Compound  Space group  Case  Method  Remark  Result
La5GeSe4  I4/m, No. 87  neutral interstitial hydrogen atom (H_i), supercell size: 30 atoms, reference: pure elements  r²SCAN+rVV10+SOC  -  defect formation energy -0.05 eV
WPO5  C2/c, No. 15  substitutional sulfur impurity at the phosphorus site (S_P), 1 out of 4  r²SCAN  -  density of states within about 0.4 eV of the Fermi energy 0.419 states/eV per atom
B6P3AsSb2  Cm, No. 8  substitutional selenium impurity at the antimony site (Se_Sb) (site 2 of 2), 1 out of 12  PBE0-1/3  doubtful  M_tot per cell 0.500 Bohr magnetons; largest on-site spin moment 0.155 Bohr magnetons
yttrium niobium boride YNb2B6  P6/mmm, No. 191  (10-10) slab, 18.8 Å slab  HSE  doubtful: it includes the strain energy of another functional's geometry  specific surface energy 3.91 J m-2
strontium rhodium arsenide SrRhAs  P213, No. 198  (001) slab, 13.0 Å slab  r²SCAN+SOC  -  density of states within about 0.2 eV of the Fermi energy 0.488 states/eV per atom
EuPdP  P63/mmc  -  r²SCAN  -  density of states within about 0.2 eV of the Fermi energy 1.478 states/eV per atom; spin polarization P close to the Fermi level 85.40 %; largest on-site spin moment 6.705 Bohr magnetons
In3Al2N2P3  Imm2  (010) surface, 3.8 Å film  HSE  -  specific surface energy 0.68 J m-2
intermetallic Mn2PtPd  Pmmm, No. 47  (110) slab, 6.6 Å slab  PBEsol+DMFT  not the ground state  largest local d moment surviving at long times in the paramagnet 4.094 Bohr magnetons; largest equal-time local magnetic moment of any d shell 4.166 Bohr magnetons
cesium vanadium sulfide CsVS2  C2/c, No. 15  (100) slab, 10.2 Å slab  MS1  -  magnetization M 0.20 μ_B/atom
Sc2RhPd  Immm  -  r²SCAN  -  volume 17.2 A^3/atom
palladium gold antimonide Pd5Au2Sb  C2/m, No. 12  -  HSE  -  density of states within about 0.4 eV of the Fermi energy 0.314 states/eV per atom
intermetallic Ti4RuCoCu2  P4mm, No. 99  (110) slab, 10.8 Å slab  r²SCAN  doubtful: it includes the strain energy of another functional's geometry  specific surface energy 2.04 J m-2